crystal & symmetry & case & method & remark & E$_{vac}$ − E$_{F}$ [eV] \\
\hline
BaSrAu4 & Immm & (100) surface, 7.1 Å film & r2SCAN+SOC & - & 3.25 \\
Bi$_{2}$Mn$_{2}$Ca(010) surface & P2$_{1}$/m, No. 11 & 8.1 Å thick film & r²SCAN & not the ground state & 3.76 \\
W$_{3}$Ti$_{2}$ & - & film with its surfaces parallel to the (0001) planes, ~9 Å thick ({111} of the parent cubic lattice), outermost Ti replaced by Ta & r²SCAN & - & 3.62 \\
NiCoAs(010) surface & Pnma, No. 62 & 7.0 Å thick film & HSE06 & - & 4.56 \\